Task: estimate the HSE06@PBE result for a (10-10)-oriented film of GaN (about 14 Å thick, with B for the outermost Ga).
Answer: IP 6.71 eV